DFT results

## O at an interstitial site in low-density amorphous InGaZnO4, ρ = 4.75 g cm⁻³, at a site where it rests at charge 0 as a peroxide ion, with O bonded to Ga at 1.90 Å, In at 2.28 Å, and O bonded to Zn at 2.15 Å, In at 2.25 Å, In at 2.26 Å
HSE06 (relaxed in HSE06) results
remark: a learned potential made the glass; not checked against measurements, and a related check on crystals missed; one site in one model; includes a lasting rearrangement of the glass; a lower form of another sort isn't counted
(0/−1) defect level below the bottom of the conduction band: 0.84 eV
(−1/−2) defect level below the bottom of the conduction band: 1.85 eV
(−1/−2) defect level above the top of the valence band: 0.78 eV

## transition state 2 of the TaO(OH)2-OTaO(OH)2 + HF2⁻ reaction in aqueous solution (Ta–O scission, cluster model of Ta2O5), 2 further explicit waters, etchant at 1 mol/L, a path on which the metal first binds the new group; at this point: Ta-F forms
ωB97M-V/SMD//B3LYP-D4 results
Wiberg bond index of the Ta–O bond to the leaving group: 0.69
IAO charge on the central Ta atom: 1.96 e
leaving O atom charge (IAO): -0.81 e
Wiberg bond index (WBI) for the incipient Ta–F bond: 0.04